With r²SCAN+U, we obtain for the (100) facet of ureyite (NaCrSi2O6) (top layer half a layer of NaCr, then O) a γ_surf of 1.41 J/m2.
Calculations on ordered Hg0.25Zn0.75Se(010) (#31) (top layer HgZnSe, then Se) with r²SCAN+rVV10 yield a γ_surf of 0.41 J/m2.
Calculations on elpasolite Cs2NaBiF6(110) (#225) (top layer half a layer of F, then Cs2NaBiF2) with DFT-r2SCAN yield a γ_surf of 0.36 J/m2.
Calculations on Ba1 Pt2 Sn2(010) (#11) (top layer Ba1 Pt2 Sn2, then Ba1 Pt2 Sn2) with DFT-r2SCAN yield a γ_surf of 0.82 J/m2.
With DFT-r2SCAN, we obtain for the (-111) surface of Ag2BiS3 (P-1) (ending in AgBi over 2 S) a γ_surf of 0.25 J/m2.
Calculations on the (112) surface of La5MgRe3O16 (P-1) (ending in 2 O over O) with DFT-r2SCAN yield a γ_surf of 1.02 J/m2.
With DFT-r2SCAN, we obtain for the (130) surface of Pd3Te2 (Cmcm) (ending in Pd over Te) a γ_surf of 0.53 J/m2.
With DFT-r2SCAN, we obtain for C1 Mo2(010) (#58) (top layer Mo, then C) a γ_surf of 3.10 J/m2.
With DFT-r2SCAN, we obtain for Eu1 Sn3(110) (#221) (top layer half a layer of Sn, then EuSn) a γ_surf of 0.63 J/m2.
With r²SCAN+U, we obtain for Mg3 O4 V1(10-1) (#13) (top layer Mg3 O4 V1, then Mg3 O4 V1) a γ_surf of 1.19 J/m2.
Calculations on In1 S3 Sc6(10-2) (#11) (top layer S, then Sc) with DFT-r2SCAN yield a γ_surf of 0.97 J/m2.
With DFT-r2SCAN, we obtain for the (001) surface of NiSi3P3 (P21) (ending in Si over SiP) a γ_surf of 1.00 J/m2.
With r²SCAN+rVV10, we obtain for Ag2 Sr1 Te2(0001) (#164) (top layer Ag, then Te) a γ_surf of 0.40 J/m2.
With r²SCAN+rVV10, we obtain for Ba1 Pd2 Se4(201) (#11) (top layer Se (out of BaPdSe), then 3 Se, BaPd (out of BaPdSe) and 2 Pd) a γ_surf of 0.62 J/m2.
Calculations on O1 Zn1(10-10) (#186) (top layer half a layer of O1 Zn1, then O1 Zn1) with DFT-r2SCAN yield a γ_surf of 1.47 J/m2.
With DFT-r2SCAN, we obtain for Al3 Co4 Si1(100) (#123) (top layer half a layer of Co, then Al3Si) a γ_surf of 2.86 J/m2.
With DFT-r2SCAN, we obtain for Li2 Pt1(10-11) (#191) (top layer Li, then Pt) a γ_surf of 1.07 J/m2.
With DFT-r2SCAN, we obtain for Ba2 Ca1 N4 W1(001) (#70) (top layer Ba, then Ca) a γ_surf of 0.91 J/m2.
Calculations on the (010) surface of La3Ag4Si2 (C2/m) (ending in La3Ag4Si2 over La3Ag4Si2) with DFT-r2SCAN yield a γ_surf of 1.17 J/m2.
With DFT-r2SCAN, we obtain for Ni1 P1 Rh1(001) (#129) (top layer Rh, then P) a γ_surf of 2.08 J/m2.
With DFT-r2SCAN, we obtain for Ga1 Pt1 Y1(101) (#62) (top layer YPt, then Y) a γ_surf of 1.23 J/m2.
With DFT-r2SCAN, we obtain for Ca1 Ir1 Zn2(100) (#63) (top layer Ca1 Ir1 Zn2, then Ca1 Ir1 Zn2) a γ_surf of 1.21 J/m2.
With r²SCAN+rVV10, we obtain for the (001) surface of Ba3Cu2As4 (C2/m) (ending in As over Ba) a γ_surf of 0.68 J/m2.
Calculations on Al1 C2 Zr4(010) (#63) (top layer half a layer of Zr, then Zr) with DFT-r2SCAN yield a γ_surf of 2.33 J/m2.
Calculations on the (100) surface of K2FeP2O7 (P-421m) (ending in O over K) with r²SCAN+U yield a γ_surf of 0.66 J/m2.
With r²SCAN+rVV10, we obtain for the (11-20) surface of K4CdCl6 (R-3c) (ending in 2 K over 2 Cl) a γ_surf of 0.26 J/m2.
With DFT-r2SCAN, we obtain for Ge1 Pt1 Sr2(001) (#11) (top layer Sr, then Ge) a γ_surf of 0.76 J/m2.
With DFT-r2SCAN, we obtain for the (100) surface of CaIrGe3 (I4mm) (ending in CaIrGe3 over CaIrGe3) a γ_surf of 0.93 J/m2.
With DFT-r2SCAN, we obtain for the (110) surface of AgGeNbO5 (C2/c) (ending in O over AgGeO) a γ_surf of 0.80 J/m2.
Calculations on wurtzite CuI(21-30) (#186) (top layer CuI, then CuI) with r²SCAN+rVV10 yield a γ_surf of 0.34 J/m2.
Calculations on Co1 Mn2 Sn3(001) (#65) (top layer half a layer of Sn, then Mn2CoSn) with DFT-r2SCAN yield a γ_surf of 0.95 J/m2.
Calculations on C1 Cs1 N7(110) (#19) (top layer N, then N (out of CsN), 2 N (out of CN4), 2 N (out of 3 N), C, CsN, N (out of 3 N), CN2 (out of CN4), Cs (out of CsN), N and N) with DFT-r2SCAN yield a γ_surf of 0.11 J/m2.